DFT results

- elementary step CH₂CHCH₂O* + * → CH₂CHCHO* + H* on Cu(111): r2SCAN+rVV10//rev-vdW-DF2 (remark: the same calculation in rev-vdW-DF2 missed its lab check) E_TS − E_IS, with the adsorbed reactant as initial state 0.86 eV
- interstitial H at the (211) twin boundary in θ-CuAl2, one solute atom per 0.74 nm²: DFT-r2SCAN (remark: not checked against measurements) effect of solute on work of separation, per solute atom, Rice-Wang (positive = cohesion-enhancing, negative = embrittling), without solute rearrangement to other surface sites -0.23 eV, change in the Griffith work of interfacial separation due to the solute (solute left at the site where cleavage finds it) -0.05 J/m^2, ΔE_seg,FS of an interstitial solute from bulk CuAl₂, no solute repositioning after cleavage (negative if bound) -0.36 eV